clean α-Al₂O₃(0001) surface, ordered monolayer of the phosphonic acid C7H9O3P (R-PO(OH)2 → RPO3H* + H*, R = benzyl, H* on a surface anion), packing density 3.41 molecules/nm², 2 per supercell
functional: optB88-vdW on rev-vdW-DF2 geometries
remark: this kind of calculation missed its lab check; such changes were mostly too negative; protons moved, so the layer isn't quite the equation's product; includes a rearrangement of the surface
coating-induced work function change Δφ from the vacuum level shift under flat-band conditions: -0.25 eV

adsorbate-free Pt(111) surface, ordered monolayer of the sulfonic acid C4H10O3S (R-SO3H → RSO3* + ½ H2, R = butyl), packing density 4.28 molecules/nm², 2 per supercell
functional: optB88-vdW on rev-vdW-DF2 geometries
remark: this kind of calculation missed its lab check; such changes were mostly too negative; noisy by about 0.05 eV; includes a rearrangement of the surface
work function change upon coating: -1.31 eV

adsorbate-free Rh(111) surface, ordered monolayer of the thiol C6H5F9S (R-SH → RS* + ½ H2, R = 1H,1H,2H,2H-perfluorohexyl), packing density 3.22 molecules/nm², 2 per supercell
functional: optB88-vdW on rev-vdW-DF2 geometries
remark: this kind of calculation missed its lab check; such changes were mostly too negative; noisy by about 0.05 eV
work function change upon coating: -0.10 eV